First-principles data

According to r²SCAN+rVV10, HfTi2O6 in Cm (remark: doubtful: it includes the strain energy of another functional's geometry) has an energy of formation of -3.51 eV per atom.
At the hybrid DFT (HSE06) level, Ta2WTi in Fm-3m shows a density of states within about 0.2 eV of the Fermi level of 1.140 states/eV per atom.
At the DFT (r2SCAN) level, Ag2Cu5 in I4/mmm (remark: without LO-TO splitting) shows a top optical phonon of 240 cm⁻¹.
According to DFT (r2SCAN), AlInSiS in Cc (remark: doubtful) has a hole mass (harmonic mean over directions) of 0.379 m_e.
At the r²SCAN+rVV10 level, NaScMnCl6 in P312 shows a net moment of 0.56 μB per atom.
According to HSE06+D3(BJ), CuBrCl in P21/m (remark: doubtful; without LO-TO splitting) has a top optical phonon of 305 cm⁻¹.
At the hybrid DFT (HSE06) level, KNbSe3 in Amm2 (remark: doubtful: the gap is so narrow that the bands may be crossed or inverted) shows a calculated smallest direct gap of 1.296 eV.
Measurements on SnO2 (P42/mnm) find a band gap of 3.7 eV (n-type). At the ωB97X level, tetragonal rutile SnO2 ((100) in-plane biaxial strain of +0.75%) shows a calculated smallest direct gap of 7.723 eV.
According to MACE-MPA-0 (machine-learned potential), LiReO4 in I-4 (remark: doubtful) has a bulk modulus of 24 GPa.
According to hybrid DFT (HSE06), CdZn4Se2Te3 in R3m has a volume of 27.8 Å³ per atom.
According to hybrid DFT (HSE06), TaTiRu10 in Imm2 has a calculated band gap of 0.00 eV.
According to BLYP, SnMoO4 in I41md (remark: not the ground state) has a density of states within about 0.4 eV of the Fermi level of 0.277 states/eV per atom, a spin polarisation near the Fermi level of 29.92 % and a largest spin moment on one atom of 1.488 μB.